Within r2SCAN meta-GGA, a FeWN<sub>2</sub>(0001) slab (space group P6<sub>3</sub>/mmc, hexagonal) is found to have a work function of 3.58 eV.
Within r2SCAN meta-GGA, a Mn<sub>5</sub>GaN<sub>2</sub>(100) slab (space group Cmmm, orthorhombic) is found to have a work function of 3.90 eV.